monoclinic Cl7GdH32N16SeZn3 (#6)
functional: r²SCAN+rVV10
incompressibility: 27 GPa

spinel MgO4V2
functional: SCAN
D_calc: 4.27 g/cc
experiment: density = 4.31 g/cm³ (magnesiocoulsonite)

monoclinic O5Si2Sn (#14)
functional: r2SCAN meta-GGA
formation energy: -2.54 eV/atom

orthorhombic BO6Tm3 (#36)
functional: r2SCAN meta-GGA
remark: 4f moments left out
magnetic moment: 0.00 Bohr magnetons per atom

FeNiSi2 (P21)
functional: r2SCAN meta-GGA
incompressibility: 203 GPa

Li3As4O12 (C2/m), start: HSE06
functional: spin-polarised G0W0@HSE06 (with r²SCAN+U's spin-orbit coupling added)
exchange splitting of the conduction band minimum from G0W0 on top of HSE06 including spin-orbit coupling: 3.70 eV

Sc5Zr2WN8 (C2/m)
functional: RPBE
energy of oxygen adsorption with the revised Perdew–Burke–Ernzerhof (RPBE) functional: -1.46 eV

trigonal B2CdFKO6Zn2 (#163)
functional: r2SCAN meta-GGA
formation energy: -2.20 eV/atom

scheelite-type YVO4 (I41/a)
functional: DFT (PBEsol)
elastic shear modulus: 61 GPa
Young's modulus: 161 GPa
experiment: YVO4 (I41/amd): Young's modulus = 133 GPa

V13O16 (I-42m)
functional: r²SCAN+U
magnetic moment: 0.08 Bohr magnetons per atom

monoclinic LiO6WYYb (#4)
functional: r2SCAN meta-GGA
magnetic moment: 0.00 Bohr magnetons per atom

trigonal AsBCTiZr (#164)
functional: r2SCAN meta-GGA
magnetic moment: 0.00 Bohr magnetons per atom